DFT results

CuO$_{2}$Zn (space group #122) (temperature: 300) was studied in Boltzmann equation in PET-MAD, on a structure that the potential relaxed and DFT didn't, where its mean width of the phonons, as a share of their frequency, at 300 K by the Boltzmann equation in a learned potential equals 11.59 %.
BaTe4 (space group Cmmm) (no spin) was studied in r2SCAN+rVV10, where its volume equals 36.5 Å³ per atom.
The (012) surface plane of BePRu (space group #62) was studied in DFT-PBEsol (remark: perhaps lowered by a distortion), where its surface energy equals 0.50 J/m².
Within DFT-r2SCAN, O$_{7}$Ru$_{2}$Sr$_{2}$ (space group #36) is found to have an energy of formation of -1.94 eV per atom.
Within r2SCAN+rVV10, O$_{3}$TiZn (space group #167) is found to have a density of 5.27 g/cm³, an energy above competing phases of 56 meV/atom and a cohesive energy of 5.68 eV/atom. Experiment gives O3TiZn (R-3) a density of 5.12 g/cm³ (298 K).
CdSb$_{2}$ (space group #98) (temperature: 600, bands: hse06, carriers: holes, doping: 19) was studied in AMSET without the carriers' screening of phonons (r2SCAN's bands fitted to HSE06's, with spin-orbit coupling), where its rate at which polar phonons scatter holes in the pure crystal at 600 K equals 68.7 per ps and its Seebeck coefficient with 10¹⁹ holes per cm³ at 600 K by AMSET equals 416 μV/K.
Within r2SCAN+U, MnO$_{12}$V$_{5}$ (space group #5) is found to have a lowest optical vibration at Γ of 81 cm⁻¹.
Within r2SCAN+rVV10, CdTlRbSe₃ (space group C2) is found to have a shear modulus of 10 GPa and a Young's modulus of 26 GPa.